| formula | system | functional | remark | substrate broken-bond count (final state) |
|---|---|---|---|---|
| clean W(100) surface | one impact of a neutral 8 eV He atom, incident along the normal, on a line that passes 1.86 Å from W at the top and 1.91 Å from W at the top, slab at 0 K | r2SCAN molecular dynamics | not checked against measurements; one trajectory, not a mean | 0.00 |